First-principles data

- ordered Ta0.5Nb0.5P in Imm2, neutral phosphorus self-interstitial, 32-atom host supercell: optB88-vdW D(E) averaged from about 0.4 eV below to about 0.4 eV above E_F 0.334 states/eV per atom
- WGeSi in I4mm, bismuth on the silicon site, 1 of 9 replaced: PBE D(E) averaged from about 0.4 eV below to about 0.4 eV above E_F 0.228 states/eV per atom
- Hf3CN2 in P6322, Se substituting for N (site 1 of 2), 25% Se: PBEsol D(E) averaged from about 0.4 eV below to about 0.4 eV above E_F 0.245 states/eV per atom
- GeSi2C3 in Cm, neutral Si vacancy (site 1 of 4), 36-atom cell: LDA D(E) averaged from about 0.4 eV below to about 0.4 eV above E_F 0.226 states/eV per atom